Calculated properties

Calculations on cyclo[CH<sub>2</sub>CHCHCHCHCH]* on Mo(111) with rev-vdW-DF2 yield a Bader charge on the adsorbate (net) of -0.83 e, a work-function difference between the surface with and without the adsorbate, one adsorbate per 1.2 nm² of -0.39 eV and a highest harmonic wavenumber of the adsorbate of 3027 cm^-1. With ωB97M-V//ωB97X-D3(BJ), we obtain for the gas-phase dissociation Ir(thd)(CO)⁻ → Ir(CO) + thd⁻ (thd: 2,2,6,6-tetramethyl-3,5-heptanedionato) (remark: not checked against measurements) a dissociation energy at 0 K of 2.45 eV. With harmonic transition-state theory on RPBE//rev-vdW-DF2, we obtain for the reaction Ru(CH2C(CH)CH2)* → Ru* + CH2C(CH)CH2* on Ru(0001) a decadic logarithm of the forward rate coefficient in s⁻¹ at 200 °C of 5.6, a decadic logarithm of the forward rate coefficient in s⁻¹ at 300 °C of 7.0, a decadic logarithm of the forward rate coefficient in s⁻¹ at 400 °C of 7.9 and a lg(k<sub>rev</sub>/s⁻¹) at 300 °C, site-normalised, unit coverages of 8.9. With r²SCAN, we obtain for an O atom (bonded to 4 In; to 5 In without the defect; 3.57 Å from the defect) at an O vacancy (charge 0; the missing O was bonded to 3 In and 1 Zn; nearest metals In at 1.8 Å, Zn at 2.4 Å, In at 2.6 Å, In at 2.7 Å and In at 3.0 Å) in In-Zn-O in the amorphous phase (In:Zn at. ratio 5:1) (remark: not checked against measurements; a learned potential made the glass; it may ionize in a larger cell; with the core hole its sign may differ) an initial-state chemical shift of the O 1s binding energy from its mean in the defect-free film of 0.01 eV and an initial-state O 1s core-level binding energy shift relative to the same atom in the defect-free structure of 0.00 eV. With r²SCAN + Boltzmann transport with electron-phonon scattering, we obtain for BaCu2Ga in R-3m (remark: this method missed its lab check on Hall coefficients for a constant mean free path; so anisotropic that a polycrystal's value can lie far from the mean) an initial slope dρ_H/dB of the ordinary Hall resistivity for B ∥ a at 295 K (negative if electron-like) of 1.41 ×10⁻¹⁰ m³/C, a low-field ordinary Hall coeff. (295 K, B ∥ c, n-type negative) of 1.41 ×10⁻¹⁰ m³/C, an orientationally averaged weak-field ordinary Hall coefficient at 295 K of 1.41 ×10⁻¹⁰ m³/C and a μ<sub>Hall</sub> (295 K, e-ph scattering only, from direction-averaged quantities) of 6.5 cm²/(V s). With r²SCAN+rVV10, we obtain for Al(100) slab, initially bare, with O surface coverage of 12.6 atoms per square nanometre (1.27 nm² cell) (remark: a rebuilt layer, which a real surface needn't reach; from a provisional projection) a mean ICOHP in the starting surface of the aluminum–aluminum back bonds that remain intact, surface Al subsequently bonded to 2 added O of -1.82 eV and a back-bond strength as mean ICOHP after modification, intact Al–Al bonds of surface Al bonded to 2 added O of -1.41 eV. Calculations on the gas-phase dissociative ionization e⁻ + CoF(CO)3 → CoF(CO)2 + CO⁺ + 2 e⁻ with B2GP-PLYP-D3(BJ)//ωB97X-D3(BJ) (remark: not checked against measurements; a ground state's spin is unsure; spin-contaminated) yield a 0 K thermochemical limit for the reaction of 15.01 eV. Calculations on a surface N atom (bonded to 3 Ga, and to Mo of the adsorbate; 0.1 Å above the adsorbate-free surface's top heavy atom; one of 2 alike) beside the adsorbed product of the step MoO2Cl2 → MoO2Cl* + Cl* on pristine GaN (10-10) facet (coverage 1.01 per nm²) with PBEsol ΔSCF on r²SCAN+rVV10 geometries (remark: its lab check passed, but had no case like this; the product may have lower forms) yield a N 1s core ionization energy (relative to the vacuum level of the surface with no adsorbate, calibrated using one experimental peak) of 402.27 eV and a ΔE<sub>B</sub>(N 1s) relative to the substrate line of 0.19 eV. Calculations on an O atom (bonded to 2 In and 2 Zn at 1.90 to 2.34 Å) in low-density a-InGaZnO<sub>4</sub> (ρ = 5.24 g/cm³) (defect-free, quenched sample 8) with r²SCAN with semicore states (remark: such values missed their lab check; a learned potential made the glass) yield a C_Q (e²qQ/h) of ¹⁷O of -3.14 MHz. With ωB97M-V//ωB97X-D3(BJ), we obtain for gaseous YMe2(OH) (name: hydroxodimethylyttrium) an Y 5s character of the excess-electron orbital in the relaxed anion of 39 %, an Y 4d character of the excess-electron orbital in the relaxed anion of 18 %, a fraction of the relaxed anion's excess-electron orbital outside the occupied free-atom shells of 36 % and a root-mean-square orbital radius r<sub>rms</sub> of the excess electron (relaxed anion) of 2.9 Å. With scalar-relativistic MP2, we obtain for an isolated neutral Ne–V atom pair (lowest electronic state found, relative to the separate atoms) (remark: not checked against measurements) a pair potential V(r) at r = 0.9 Å of 69.43 eV, a pair potential V(r) at r = 1 Å of 46.48 eV, a pair potential V(r) at r = 1.1 Å of 30.55 eV, a pair potential V(r) at r = 1.2 Å of 19.54 eV, a pair potential V(r) at r = 1.3 Å of 12.45 eV and a pair potential V(r) at r = 1.4 Å of 7.987 eV. Calculations on the gas-phase abstraction GaF3 + H → GaF2 + HF with ωB97X-D3(BJ) yield a ΔS‡(298 K, 1 bar) relative to separated reactants on the doublet surface of -85.1 J/(mol K) and a zero-point vibrational energy contribution to the enthalpy of activation from separated reactants along the doublet path of 9.0 kJ mol⁻¹. With DLPNO-CCSD(T)/CBS//B3LYP-D4 plus ωB97M-V/SMD solvation, we obtain for the aqueous cleavage of the Si-F bond of Si(OSiH3)(OH)2-F (a cluster model of fluorinated SiO2) by OH⁻ (3 further explicit waters, etchant at 1 mol/L, associative path) (remark: this method missed its lab check; the change with temperature is unreliable) a log10 of the pseudo-first-order Eyring rate constant per bond in s⁻¹ at 80 °C and 1 mol/L etchant of 4.5. Calculations on an O vacancy near the interface of amorphous SiO2 on monolayer MoS2 (2.5 Å into the amorphous SiO2 from interface 1, total charge 0, reaction: Si-Si + HF → Si-F + H-Si) with HISS (remark: one path at one site in one model; not checked against measurements) yield an activation energy of the forward reaction of 1.16 eV, an energy of the transition state relative to the final state of 4.01 eV and an energy change of the reaction (products minus reactants) of -2.85 eV. With HSE, we obtain for an O atom (bonded to 2 Si at 1.62 to 1.64 Å with an angle of 139°; 3.2 Å from the defect's centre; 1.6 Å into the amorphous SiO2 from the interface) at a Si dangling bond (backed by three Si, a centre of the Pb family) (charge -1; 1.2 Å into the Si from the interface) in a stack of SiO<sub>2</sub> on (001) silicon (model 2) (remark: one small model of the interface) an IAO-derived net atomic charge q(O) in the ground state of -0.91 e. Calculations on a Ga atom (bonded to 4 O; 2.47 Å from the defect) at interstitial H (charge -1; as a hydroxyl; nearest metals Zn at 2.4 Å, Ga at 2.5 Å, Zn at 2.5 Å, Zn at 2.5 Å and Ga at 3.0 Å) in Ga-Zn-O in the amorphous phase (Ga:Zn at. ratio 1:2) with r²SCAN (remark: such values missed their lab check; a learned potential made the glass; metals trap two of the electrons, and in HSE06 such forms are almost never as stable as charge +1; the sign means little, as η is near 1) yield a ⁷¹Ga QCC (C_Q) of -19.3 MHz and an EFG asymmetry parameter η of 0.93.